- Sn3Zr2S5Se5 [No. 8], 2D sheet, 1-layer-thick film: HISS calculated band gap 1.19 eV
- AlInSc4(11-20) surface [No. 187], film 4.9 angstroms in thickness: HSE06 calculated band gap 0.00 eV
- SnIn5(10-10) surface [No. 155], film 9.9 angstroms in thickness: HSE06 calculated band gap 0.00 eV
- YLa2Mg5(110) surface [No. 139], film 10.3 angstroms in thickness: HSE06 calculated band gap 0.00 eV
- AuNb3(110) surface [No. 123], film 11.9 angstroms in thickness: WC calculated band gap 0.00 eV; vs experimental value: bulk AuNb3 (A15, Pm-3n): band gap 0 eV (a metal, no gap)
- Sr6Te3S2Se [No. 5]: HSE12s calculated band gap 2.57 eV
- AgYS2(001) surface [No. 113], film 8.2 angstroms in thickness: PBEsol calculated band gap 2.05 eV
- beta-SrHN(010) surface, film 7.8 angstroms in thickness: HSE12 calculated band gap 2.50 eV
- AlCoRh2(11-20) surface [No. 156], film 4.0 angstroms in thickness: HSE06 calculated band gap 0.00 eV
- Mn3Sb, (111) film, about 9 Å thick, with Ni for the outermost Mn: LDA calculated band gap 0.00 eV
- AlNiRuNb [No. 216]: PBEsol calculated band gap 0.00 eV
- Al2TeSeS3 [No. 8]: LDA calculated band gap 1.13 eV
- Ba3ScTi2O9 [P-3m1]: PBEsol calculated band gap 0.00 eV
- VTiN(11-20) surface [No. 156], film 4.3 angstroms in thickness: HSE06 calculated band gap 0.00 eV
- CuClI [No. 2]: HSEsol (remark: doubtful: the run may have ended in a false, metastable or unconverged electronic or spin state) calculated band gap 0.00 eV
- Ga2Ti6O(111) surface [No. 225], film 18.5 angstroms in thickness: PBEsol calculated band gap 0.00 eV